alpha-quartz SiO$_2$ (P3$_2$21), Nb-for-Si substitution (Nb$_{Si}$), most stable configuration of each charge state by DD-r2SCAN (remark: not checked against measurements) → relaxation volume in charge state +1 with the Fermi level at the valence band maximum 11.7 Å3, ΔV$_{rel}$ (q = +1, E$_F$ = E$_C$) 32.4 Å3, formation energy shift per percent of tensile biaxial (001) strain, q = +1, at E$_F$ = E$_V$ -41 meV/%, strain derivative of the defect formation energy for uniaxial stress along [100] (tensile strain positive), charge state +1, E$_F$ at the VBM, minimum over defect orientations -36 meV/%, formation energy change per unit tensile strain under [100] uniaxial stress, highest value over orientations, q = +1, E$_F$ at the valence band maximum 20 meV/%
half-Heusler MgAuSn (F-43m) by r²SCAN (remark: not checked against measurements) → ρ₀ × λ, isotropic constant electron mean free path 12.0 ×10⁻¹⁶ Ω m²